formula & symmetry & case & theory & remark & result \\
\hline
AuAgSn4 & P4/mmm & - & r2SCAN-L & - & electronic density of states near the Fermi level (within about 0.4 eV) 0.506 states/eV per atom \\
Rb2TlGaCl6 & P4/mmm & - & DFT (r2SCAN) & - & V/N 31 Å3/atom \\
Ca2BiSbO6 & R-3 & - & DFT (PBEsol) & - & average electron effective mass 0.60 m_e \\
LiFe2B2 & I4/mmm & - & DFT (PBEsol) & - & formation enthalpy -0.1 eV/atom \\
In2ScAl2N5 & I-4m2 & on the lattice of In2GaAl2N5 & DFT (r2SCAN) & - & average electron effective mass 0.26 m_e \\
NiO & Fm-3m & spins alternating (001) planes & DFT (r2SCAN) & doubtful: it includes the strain energy of another functional's geometry & energy with respect to the ferromagnetically initialized state 57.04 meV per Ni atom \\
Pb4Sn3Se2Te5 & R3m & - & DFT (PBEsol) & - & formation enthalpy -0.4 eV/atom \\
Rb2K2MgP2 & R-3m & - & M06-2X & - & computed VBM–CBM gap 2.5 eV \\
Mg3Cd2HgSe6 & P3m1 & at 8 GPa & MACE-MPA-0 (machine-learned potential) & - & V/N 25 Å3/atom \\
GaAl4PAs4 & R3m & - & HLE17 & - & average electron effective mass 0.13 m_e \\
RuCu3Al5 & I-4m2 & +2.4% uniaxial strain along [100] & hybrid DFT (HSE06) & - & electronic density of states near the Fermi level (within about 0.2 eV) 0.356 states/eV per atom \\
AgCuAl2S4 & I-42m & at 10 GPa & PET-MAD-S 1.6 (machine-learned potential) & - & V/N 18 Å3/atom \\
Sr6AlInO2 & Fm-3m & -0.75% biaxial strain in the (001) plane & DFT (PBEsol) & - & V/N 27 Å3/atom \\
HfV3Co4Si4 & Pm & - & PET-OMat-S (machine-learned potential) & - & formation enthalpy -0.6 eV/atom \\
Ti2RuNiBi2 & I-42d & +1.6% biaxial strain in the (001) plane, other dimensions held & hybrid DFT (HSE06) & - & computed VBM–CBM gap 0.6 eV \\
nickel digermanide & Fm-3m & - & DFT (r2SCAN) & - & wavenumber of the lowest-lying optical phonon at the Brillouin zone centre (negative if imaginary) 180.8 cm^-1 \\